Computed values

Compound & System & Functional & Thermodynamic energy threshold E$_{thr}$ at 0 K [eV] \\
\hline
reaction N$_2$F$_2$(g) + e⁻ → NF⁺(g) + NF(g) + 2e⁻ & parent molecule: difluorodiazene & r2SCAN-D4//ωB97X-D3(BJ) & 16.13 \\